DFT results

With r²SCAN+rVV10, we obtain for a neutral Se vacancy in AgNbSe3 [Cmcm] a change of the net moment by a vacancy of 1.19 μB.
Calculations on interstitial H in PbInBr3 [Cmcm] with the study of a defect (r²SCAN+rVV10, against HSE06's band edges) yield a defect's formation energy in mid-gap, under the growth that favours it of 1.81 eV and a formation energy of interstitial H⁺ at the valence-band top, from H2 gas of 0.50 eV.
Calculations on Cs2SnBr2Cl4 [I4/mmm] with HSE yield a calculated least direct gap of 3.15 eV.
Calculations on tetragonal HgInGaS$_{4}$ [I-4] with HSE yield a calculated least direct gap of 2.38 eV.
Calculations on the (111) surface of α-Ta5Si3 [I4/mcm] with r²SCAN yield a surface energy of 2.5 J/m2.
Calculations on tetragonal NaAlTe$_{2}$ [I4/mcm] with r²SCAN+rVV10 yield a magnetic moment of 0.0 μB/atom.
With r²SCAN+rVV10, we obtain for trigonal Tl$_{2}$SeO$_{3}$ [P-3m1] a formation energy of -0.9 eV/atom.
Calculations on rhombohedral PdSe [R-3m] with r²SCAN+rVV10 yield an exfoliation energy of 43.6 meV/Å² and an exfoliation energy without the dispersion term of 21.5 meV/Å².
Calculations on tetragonal Y$_{2}$Ru [I4/mcm] with GGA-PBE yield an energy above competing phases of 18 meV/atom.
Calculations on Rh2GeSb [Pmn21] (no spin) with r²SCAN yield a density of 9.83 g/cm³, a cohesive energy of 4.88 eV/atom and a states at Fermi level of 0.154 per eV per atom.
Calculations on He in an interstitial position (He$_\text{i}$) in tetragonal Ce$_{3}$Ni$_{4}$Si$_{4}$ [I4/mmm] with r²SCAN yield a binding energy of one added He atom of -0.94 eV, a volume that one added He atom takes up of 11.7 Å³ and a change of the cell's net moment with one He atom added of -0.07 μB.
Calculations on the NV⁻ center in 3C-SiC with Ge at the cap site and C at the back site under (−2, 0, 0)% strain with VASP (PBE) yield a zero-field splitting D of 2203 MHz, a rhombic splitting E of 445 MHz, a contact coupling a of ¹³C at C1 of 47.8 MHz and a dipolar coupling b of ¹³C at C1 of 28.6 MHz.